First-principles data

gaseous SiCl2(thf), name: dichloro(tetrahydrofuran)silicon
functional: binary-encounter-Bethe (BEB) theory on Hartree-Fock orbitals with an ωB97M-V threshold
remark: not checked against measurements
Maxwellian EII rate coefficient at kT_e = 2 eV: 6.6e-16 m³/s
Maxwellian EII rate coefficient at kT_e = 3 eV: 4.6e-15 m³/s
Maxwellian EII rate coefficient at kT_e = 5 eV: 2.8e-14 m³/s
Maxwellian EII rate coefficient at kT_e = 10 eV: 1.4e-13 m³/s

free-standing (010) slab of nonpolar orthorhombic (Pbcn) HfO2 with 6 cation layers, indexing cell: 4.9 × 5.7 × 5.2 Å, adsorbates: none
functional: HSE06 on r²SCAN+rVV10 geometries
remark: not checked against measurements
surface energy σ (mean of both faces): 1.4 J m-2
E − E(bulk monoclinic P21/c): 440.1 meV per cation
energy of the uncleaved crystal above the bulk monoclinic phase (space group P21/c): 65.5 meV per cation
absolute difference in E_vac between the top and bottom surfaces: 0.00 eV

amorphous phase of In-Ga-Zn-O with 3:1:1 cation stoichiometry, Zn atom (bonded to 5 O; 3.97 Å from the defect) at interstitial H (charge -1; as a hydroxyl; nearest metals In at 2.5 Å, Zn at 2.7 Å, In at 2.7 Å, In at 2.8 Å and Zn at 3.1 Å)
functional: LAK on r²SCAN geometries
remark: such values missed their lab check; a learned potential made the glass; it may ionize in a larger cell; metals trap two of the electrons, and in HSE06 such forms are almost never as stable as charge +1
zinc-67 quadrupolar coupling C_Q: -18.5 MHz

gaseous MoF5
functional: ωB97X-D3(BJ)
magnitude of the dipole moment: 0.73 D